With r2SCAN, we obtain for an In atom (neighbours O at 2.08, 2.10 and 2.14 Å; nearest metal Zn at 2.96 Å; 3.41 Å from the defect) with the most spin in its sphere at an O vacancy holding one H (charge 0; as H on metal; the missing O was bonded to 4 Zn; nearest metals Zn at 1.8 Å, Zn at 2.2 Å, Zn at 2.8 Å, Zn at 2.9 Å and In at 3.4 Å) in amorphous In-Ga-Zn-O (In:Ga:Zn = 1:3:6) (remark: a learned potential made the glass; it may ionize in a larger cell; this form is never the stable one in HSE06) a l = 0 component of the spin population in the atom's PAW augmentation sphere of 0.200 electrons, a p-orbital spin population in the atom's PAW sphere of 0.055 electrons and a d-orbital spin population in the atom's PAW sphere of 0.001 electrons. With r2SCAN, we obtain for an O atom (bonded to 2 In, 1 Ga and 1 Zn; 3.72 Å from the defect) at an O vacancy with one H 5.5 Å away (charge +1; as H on metal; the missing O was bonded to 1 In and 2 Ga; the metals nearest to the vacant site are Ga at 1.8 Å, Ga at 2.1 Å, In at 2.3 Å, Ga at 2.8 Å and Ga at 3.3 Å) in amorphous In-Ga-Zn-O (In:Ga:Zn = 2:3:1) (remark: not checked against measurements; a learned potential made the glass; without the cell's charged background, about 0.2 eV higher per unit of positive charge; with the core hole its sign may differ) an initial-state contribution to the O 1s binding energy shift from the average over O atoms in the defect-free film of 0.18 eV and an initial-state oxygen 1s core-electron binding energy minus that of the same atom without the defect of -0.10 eV.